First-principles data

According to rigid-ion Morse (force field), the (010) face of ZnSnO<sub>3</sub> (zinc tin trioxide) in Pnc2, no. 30 (15.6 Å film) has a surface energy of 1.56 J/m².